* Ag3Cu [P-6m2], Pt substituting for Cu, 1 in 9: SCAN+rVV10 (remark: doubtful: it includes the strain energy of another functional's geometry) ΔE_sub -0.71 eV
* NaCl-type tin monoselenide, Mn_{Sn} center, substituted fraction x = 1/16: r2SCAN (remark: doubtful) ΔE_sub -0.63 eV
* Hf3Te2 [No. 139], Au_{Hf} center (13-fold site), substituted fraction x = 1/15: HSE06 (remark: doubtful: it includes the strain energy of another functional's geometry) ΔE_sub 0.82 eV
* Nb2WSi3C6 [No. 156], As_{C} center (site 1 of 6), substituted fraction x = 1/24: r²SCAN+SOC (remark: doubtful: it includes the strain energy of another functional's geometry) ΔE_sub 2.14 eV
* NiAl3 [Pmmm], Ge substituting for Al (next to 10 Al and 2 Ni), 1 in 24: optB88-vdW (remark: doubtful: it includes the strain energy of another functional's geometry) ΔE_sub 0.65 eV
* Pd3Au2In3 [No. 193], Hg_{Au} center, substituted fraction x = 1/8: PET-OMAD-S (machine-learned potential) ΔE_sub 0.13 eV
* PuRu2Si2 [No. 139], In_{Si} center, substituted fraction x = 1/10: HSE06 (remark: doubtful: it includes the strain energy of another functional's geometry) ΔE_sub 2.76 eV
* Al7P4As3 [No. 146], S_{P} center (site 2 of 2), substituted fraction x = 1/12: HSE06 (remark: doubtful: it includes the strain energy of another functional's geometry) ΔE_sub 0.59 eV